Computed values

formula; space group; system; theory; remark; result
CaGe₄O₉; C2, no. 5; Al-for-Ge substitution (Al_Ge), 4c site (0.22, 0.29, 0.32), most favorable growth conditions for this defect; r2SCAN with HSE06 band edges; further charges may be stable; "formation energy with Fermi level at valence band top (charge 0) 2.44 eV; formation energy with Fermi level at valence band top (charge -1) 3.67 eV"
Ba₃AuP; P2₁/m, no. 11; -; r2SCAN+rVV10; -; "field gradient Vzz (Au) 12.5 ×10²¹ V/m²; field gradient's asymmetry (Au) 0.64; quadrupole coupling size (Au) 166 MHz; highest NQR line (Au) 88.4 MHz"
Sr₈NiAu₂; C2/m, no. 12; -; r²SCAN; -; "field gradient's asymmetry (Ni) 0.37; field gradient Vzz (Au) -10.9 ×10²¹ V/m²; field gradient's asymmetry (Au) 0.35"
MgV₄Ir₅; P4/mmm, no. 123; -; r²SCAN; -; Curie Weiss temperature 156 K
LaPdSbO₆; P312, no. 149; W-for-Sb substitution (W_Sb), host decomposition products as atomic reservoirs; r2SCAN with HSE06 band edges; -; "formation energy with Fermi level at valence band top (charge +1) -1.11 eV; formation energy with Fermi level at valence band top (charge 0) 1.44 eV; formation energy with Fermi level at valence band top (charge -1) 4.45 eV"
Fe4NiPd15; P4/mmm; -; r2SCAN + SOC; -; "magnetic anisotropy constant -0.38 MJ/m³; magnetic anisotropy energy -0.13 meV per magnetic atom"
Rb₂IrBr₂Cl₄; I4/mmm, no. 139; -; r2SCAN+rVV10; -; "sizes of spin moments (with spin-orbit coupling, Ir) 0.20 μB; net spin moment (with spin-orbit coupling) 0.42 μB per formula unit"
Ca₂Ir₃O₈; C2/m, no. 12; -; r²SCAN; -; Curie Weiss temperature 62 K